Formula  Method  Result
single Au adatom on monolayer WS₂  r2SCAN+rVV10  nearest-neighbour distance to S at the saddle point for the most facile hop 2.66 Å; adatom height at the transition state of the easiest hop, relative to the clean surface's outermost atom 2.07 Å; QTAIM (Bader) charge at the saddle point of the lowest-barrier hop -0.01 e; absolute value of the Hirshfeld-projected spin moment on the adatom, easiest-hop TS 0.61 μB
single Pd atom adsorbed on monolayer 1T-HfS₂  r2SCAN+rVV10  nearest-neighbour distance to S at the saddle point for the most facile hop 2.29 Å; adatom height at the transition state of the easiest hop, relative to the clean surface's outermost atom 1.11 Å; QTAIM (Bader) charge at the saddle point of the lowest-barrier hop 0.08 e; absolute value of the Hirshfeld-projected spin moment on the adatom, easiest-hop TS 0.00 μB
single Mo atom adsorbed on monolayer 1T-ZrS₂  r2SCAN+rVV10  d(ad–S), shortest, most stable site 2.32 Å; perpendicular height over the clean surface's highest atom, in the most favorable site 0.73 Å; q_Bader at the most stable adsorption site 0.73 e; adatom spin moment magnitude (Hirshfeld) at the preferred adsorption site 0.00 μB